1. Bi2Re3S3 [P-62m]: DFT-r2SCAN (remark: doubtful: it includes the strain energy of another functional's geometry) formation energy 0.6 eV/atom